formula; system; functional; remark; surface work function prior to functionalisation [eV]
pristine Cu(100); ordered monolayer of the thiol C12H26S (R-SH → RS* + ½ H2, R = dodecyl), grafting density 3.94 molecules/nm², 1 per simulation cell; r2SCAN+rVV10 on rev-vdW-DF2 geometries; not checked against measurements; 4.66